First-principles data

Q: What does LAK give for Ni2NbSi2 (#127) (remark: doubtful: it includes the strain energy of another functional's geometry)?
A: The energy of formation is -0.37 eV/atom.

Task: estimate the r2SCAN result for Li3ClI2 (#44).
Answer: energy of formation -1.68 eV/atom